DFT results

We ran PET-OMat-S (machine-learned potential) on Nb2CrRu3 (space group R-3m, No. 166) and found that its mean atomic volume is 15.2 Å^3/atom.

When sulfur incorporated on the oxygen sublattice (S_O) in rutile vanadium dioxide (space group P42/mnm, No. 136) (site fraction 1/16) is calculated with PBEsol, the density of states N(E) averaged over approximately EF ± 0.4 eV is 0.539 states/eV per atom, the spin polarization around the Fermi energy is 65.51 %, the net spin magnetic moment per cell is 7.762 Bohr magnetons and the largest atomic spin magnetic moment is 0.931 Bohr magnetons.

We ran PET-OMAD-S (machine-learned potential) on Ag2SiS3 (space group Cmc21, No. 36) and found that its formation energy from the elements is -0.38 eV per atom.

When a slab model of the (010) surface of Sr4RhAg (about 14 Å thick, orientation given in the ordered crystal's axes, with lanthanum in place of the outermost strontium) is calculated with HSE06, the work function Φ is 2.85 eV.